PBE predicts that ordered Ge0.5Si0.5O2 (C2) (-0.75% uniaxial deformation along [100]) (remark: doubtful) has a direction-averaged hole mass m_h (harmonic mean) of 4.426 m₀.
PET-OMAD-S (machine-learned potential) predicts that the indium gallium phosphide InGa2P3 (P3m1) has a mean atomic volume of 21.9 A^3/atom.
PET-MAD-S 1.6 (machine-learned potential) gives violarite (FeNi2S4) (Fd-3m) (-1.5% biaxial strain in the (110) plane, other dimensions held) an energy relative to the unstrained structure of 6.469 meV atom⁻¹ and an avg. in-plane stress (+ = tension) of -4.952 GPa.
HSE06 predicts that antifluorite Mg2Ge (Fm-3m) (at 2 GPa) has a calculated bandgap of 0.50 eV. Experiment gives Mg2Ge (antifluorite, Fm-3m) at ambient pressure a band gap of 0.54 eV (298 K).
RPBE predicts that TiTaAl2 intermetallic (C2/m) (+1.5% uniaxial deformation along [010]) has a calculated bandgap of 0.00 eV.
PBE gives AlN (Fm-3m) (+2% biaxial strain in the (111) plane) an energy relative to the unstrained structure of 13.98 meV atom⁻¹ and an avg. in-plane stress (+ = tension) of 12.77 GPa.
rVV10 predicts that the hafnium oxide HfO2 (P42/nmc) (under biaxial strain of +0.5% in the (001) plane) has a calculated bandgap of 4.54 eV. When HfO2 (phase not stated) is measured, the band gap is 6.0 eV (gate oxide).
r2SCAN gives Ni5Cu3Al4 intermetallic (P3m1) (at p = 15 GPa) a mean density of states in a window of roughly ±0.4 eV centred on E_F of 0.437 states/eV per atom.
PBE gives the cadmium indium aluminum oxide CdInAlO4 (R3m) (remark: doubtful) a direction-averaged hole mass m_h (harmonic mean) of 2.888 m₀.
PBEsol predicts that MgAlCH (P4/mmm) has a unit-cell edge length a of 3.022 Å, a c-axis lattice parameter of 4.325 Å, a calculated density of 2.704 g/cc and an average nearest-neighbor distance of 2.137 Å.
PET-OMat-S (machine-learned potential) predicts that the cesium silver yttrium bromide Cs2AgYBr6 (P4/mmm) has a mean atomic volume of 38.9 A^3/atom.
PBEsol+U predicts that MnVO3 (R-3) (at 6 GPa) has a magnetization M of 0.80 Bohr magnetons per atom.